Calculated properties

Crystal	Space group	Case	Functional	Remark	Isotropic ²⁷Al hyperfine coupling a [MHz]	Axial ²⁷Al hyperfine coupling b (A∥ = a + 2b) [MHz]
α-Al2O3	R-3c	P on O's site, charge 0, spin 1/2, about C2 symmetry, nucleus: Al with 6 O at 1.86 to 1.97 Å, 4.71 Å from the atom with the most spin, mean of 2 alike	DD-PBE0 on HSE06 geometries	the isotropic part lacks core polarization	10.3	1.25
wurtzite AlN	P63mc	Al on N's site, charge 0, spin 1, about C3v symmetry, nucleus: Al with 4 N at 1.87 to 1.90 Å, 4.88 Å from the atom with the most spin, mean of 6 alike	DD-PBE0 on HSE06 geometries	the isotropic part lacks core polarization	7.03	0.80